First-principles data

Task: estimate the ωB97M-V//ωB97X-D3(BJ) result for the gas-phase dissociation AlCl3(NHMe2)⁻ → AlCl2(NHMe2)⁻ + Cl (remark: not checked against measurements; the ion is at best metastable; a dipole-bound anion wouldn't show in this basis).
Answer: dissociation energy at 0 K 3.66 eV

Q: What does ωB97M-V/SMD//B3LYP-D4 with no outer waters give for aqueous-phase [SiF₂(OH)₂] (tetrahedral, singlet)?
A: The intrinsic atomic orbital charge on Si is 2.09 e, the mean intrinsic atomic orbital charge per F ligand is -0.58 e, the mean intrinsic atomic orbital charge per hydroxide ligand is -0.47 e and the intrinsic atomic orbital charge on the most positive H is 0.442 e.